{"compound": "Ca4AcIr", "space_group": "I4/m", "method": "DFT (r2SCAN)", "ratio of the second-largest to the largest principal plasma energy": 0.84, "solar absorptance of a flat surface [%]": 39, "daylight transmittance at a film thickness of 10 nm [%]": 45, "−ε1/ε2 at 633 nm": 0.54, "R at 633 nm [%]": 64, "polarization contrast in reflectance at 633 nm [points]": 15}